{"formula": "cubic CsK2Sb", "case": "tellurium on the antimony site", "xc": "DD-RSH-CAM", "remark": "further charges may be stable", "E(+1/0) - E_VBM [eV]": 2.11, "E_CBM - E(+1/0) [eV]": 0.01}
{"formula": "CuAu-ordered GaAlN2", "sg": "P-4m2", "case": "interstitial N", "xc": "DFT-HSE06", "E(+2/+1) - E_VBM [eV]": 0.42, "E_CBM - E(+2/+1) [eV]": 3.74, "E(+1/0) - E_VBM [eV]": 2.00, "E_CBM - E(+1/0) [eV]": 2.17, "E(0/−1) - E_VBM [eV]": 3.11, "E_CBM - E(0/−1) [eV]": 1.06}
{"formula": "Bi2S3", "sg": "C2/m", "lab value": "Bi2S3 (Pnma): cohesive energy 1393.7 kJ/mol (298.15 K, enthalpy of atomisation at 298 K); Bi2S3 (bismuthinite, Pnma): formation enthalpy -143.1 kJ/mol; Bi2S3 (bismuthinite, stibnite type, Pnma): density 6.8081 g/cm³ (299 K, X-ray diffraction)", "xc": "r2SCAN+rVV10", "convex hull distance ΔE_hull [meV atom⁻¹]": 32, "E_coh [eV per atom]": 3.29, "volumetric mass density [g/cm³]": 6.55, "spin-orbit-corrected formation energy per atom [eV per atom]": -0.294}
{"formula": "YMgPd", "sg": "P-62m", "case": "(11-20) surface, ending in half a plane of Mg over 2 Mg", "xc": "DFT-r2SCAN", "vacuum work function [eV]": 3.28}
{"formula": "ordered CaI0.5Cl1.5", "sg": "C2/m, #12", "xc": "DFT-HSE06", "theoretical bandgap in the monolayer limit [eV]": 5.45}
{"formula": "AgCuCdSiS4(112) surface", "sg": "I-4, #82", "case": "S-terminated, with AgCuCdSi beneath, from the bulk band edges", "xc": "DFT-r2SCAN", "ionization potential (IP) [eV]": 6.54}
{"formula": "SrMgSbF(100) surface", "sg": "P4/nmm, #129", "case": "SrMgSbF-terminated, with SrMgSbF beneath", "xc": "DFT-r2SCAN", "occupied surface-state energy relative to the VBM [eV]": 0.42, "isotropic surface stress f (tensile positive) [N/m]": -0.6}
{"formula": "sinoite (Si2N2O)", "case": "oxygen on the nitrogen site", "xc": "DFT-HSE06", "total magnetic moment in charge state +1 [μ_B]": 0, "total magnetic moment in charge state -1 [μ_B]": 0}